{"formula": "orthorhombic SiSeS", "sg": "Cmmm, #65", "case": "absolute temperature 300 K", "xc": "r2SCAN+rVV10", "lattice thermal conductivity along the a axis [W m-1 K-1]": 0.96, "lattice thermal conductivity κl in the b direction [W m-1 K-1]": 0.68, "lattice thermal conductivity along [001] [W m-1 K-1]": 21}